DFT results

Crystal & Symmetry & System & Method & Remark & Result \\
\hline
Hg3STe2 & P3m1, No. 156 & vanadium substituting for mercury (next to 4 Te), 1 in 12 & r2SCAN & - & a 4.475 Å; c lattice constant 11.05 Å; average of the 4 shortest interatomic distances from the doping site 2.696 Å; atomic volume change ΔΩ/Ω0 -1.242 % \\
ZrSSe & P3m1, No. 156 & atomically thin sheet, 1 layer & HSE06@PBE & doubtful & VBM depth below vacuum 6.26 eV \\